Computed values

Within r2SCAN+rVV10, initially bare monoclinic HfO2(-111), after replacing 5.3 O per nm² by 2 Cl each (1.31 nm² cell) (remark: a rebuilt layer, which a real surface needn't reach; from a provisional projection) is found to have an initial-state average ICOHP of the back bonds to O left unbroken, for surface Hf that gains 1 added Cl neighbours of -4.54 eV and a mean ICOHP per intact Hf–O back bond in the modified surface, surface Hf carrying 1 added Cl of -4.59 eV.